| Compound | Symmetry | Case | Functional | Remark | Top optical phonon [cm⁻¹] |
|---|---|---|---|---|---|
| TaNiAl2 | #139 | - | SevenNet-l3i5 (machine-learned potential) | without LO-TO splitting | 360 |
| D022 TaAl3 | I4/mmm | +1% uniaxial strain along [110] | PET-OMat-S (machine-learned potential) | without LO-TO splitting | 352 |
| Pd5CaSe | #123 | - | GGA-PBEsol | without LO-TO splitting | 237 |
| SnSiGe2 | #156 | +2% biaxial strain parallel to (0001) | PET-OMAD-S (machine-learned potential) | without LO-TO splitting | 332 |